Formula	Symmetry	Case	Theory	Result
Ag7Cu	P4/mmm	neutral B interstitial, 32-atom cell, Cu-rich	GGA-PBEsol	formation enthalpy 1.46 eV
Mn2Ge	Fmmm	-	LDA	density of electronic states g(E) within roughly 0.4 eV on either side of the Fermi level 0.979 states/eV per atom; spin polarization around the Fermi energy -29.38 %; maximum spin magnetic moment on a single atom 3.667 Bohr magnetons